First-principles data

| crystal | symmetry | system | functional | result |
|---|---|---|---|---|
| MnPd2Li | Fm-3m | in the MnPd2Ga lattice | LDA (VWN) | net magnetic moment 1.12 μB per atom |
| Ba2HFBr2 | P-4m2 | - | DFT-r2SCAN | volume 25.4 Å³ per atom |